Calculated properties

compound, theory, "dTS(C-H), breaking bond [Å]", forming H-O bond distance at the TS [Å], "magnitude of the imaginary vibrational wavenumber at the saddle point, slab kept rigid [cm⁻¹]", q_Bader(ads) at the TS [e], "ZPE correction to Ea,fwd [eV]"
step in which adsorbed CCHCHCHCCHO and adsorbed O react to give adsorbed CCCHCHCCHO and adsorbed OH on Mo(111), rev-vdW-DF2, 1.48, 1.33, 1549, -3.28, -0.13
step in which adsorbed CH2CH(C)O and adsorbed O react to give adsorbed CHCH(C)O and adsorbed OH on Rh(211), rev-vdW-DF2, 1.37, 1.36, 1508, -1.43, -0.21